Calculated properties

Task: estimate the ωB97M-V/SMD//B3LYP-D4 result for the aqueous cleavage of the Si-O bond of Si(OH)3-OB(OH)3⁻ (a cluster model of borosilicate glass) by acid hydrolysis with H3O⁺ (1 M etchant, 3 more waters treated explicitly, associative channel) (remark: this method missed its lab check).
Answer: activation free energy at 25 °C (largest rise from the reactants or any earlier minimum) 64.6 kJ mol⁻¹, per-bond log10 TST rate (rate in s⁻¹) for 1 M etchant at T = 25 °C 1.5 and log10 of the dilute-limit bimolecular TST rate constant per bond in M⁻¹ s⁻¹ at 25 °C 4.9

Q: What does ωB97M-V/SMD//B3LYP-D4 give for the aqueous cleavage of the Si-N bond of Si(NH2)3-NHBH2 (a cluster model of SiBN) by water (3 further explicit waters, in pure water, associative path) (remark: this method missed its lab check; probably overstates the barrier, as another protonated group would leave first; ωB97M-V's Si-N barriers are far below those from measured etch rates)?
A: The activation free energy at 25 °C (largest rise from the reactants or any earlier minimum, on or off the pathway) is 98.2 kJ mol⁻¹ and the log10 of the pseudo-first-order Eyring rate constant per bond in s⁻¹ at 25 °C in pure water is -4.4.